| compound | space group | system | method | result |
|---|---|---|---|---|
| CoNiV₂Sb₄ | #164 | -1.5% biaxial strain in the (0001) plane | DFT-r2SCAN | cell parameter a 3.697 Å; c-axis length 12.12 Å; volumetric mass density 8.177 g/cm³; mean distance to the closest neighbouring atom 2.573 Å; shortest Ni–neighbor distance in the first coordination shell 2.549 Å; longest Ni bond length in the first coordination shell 2.549 Å |
| AuH | #186 | - | optB88-vdW | computed band gap 0.00 eV |